First-principles data

Ba2Pt3 in Cmce by r2SCAN -> net spin moment 0.00 μ_B/atom